NbTaAsP (No. 7); SevenNet-l3i5 (machine-learned potential) (remark: without LO-TO splitting); top zone-centre optical mode: 355 1/cm
Mo$_2$Ti$_3$Ge$_3$C$_8$ (No. 156); DFT-PBEsol (remark: without LO-TO splitting); top zone-centre optical mode: 709 1/cm
In$_5$N$_4$P (No. 160); DFT-PBEsol (remark: without LO-TO splitting); top zone-centre optical mode: 555 1/cm
SnGe$_3$Si$_6$ (No. 44), (100) plane strained biaxially by +3%, remaining dimensions unchanged; DFT-PBEsol (remark: without LO-TO splitting); top zone-centre optical mode: 440 1/cm
GaIn$_3$Sb$_4$ (No. 121); MACE-MPA-0 (machine-learned potential) (remark: without LO-TO splitting); top zone-centre optical mode: 194 1/cm
Bi$_4$SnSe$_7$ (No. 164); r2SCAN+rVV10 (remark: without LO-TO splitting); top zone-centre optical mode: 181 1/cm
Au$_9$Ni$_2$Li (No. 164); MACE-MPA-0 (machine-learned potential) (remark: without LO-TO splitting); top zone-centre optical mode: 266 1/cm
In5P3Sb2 (Imm2); DFT-PBEsol (remark: without LO-TO splitting); top zone-centre optical mode: 322 1/cm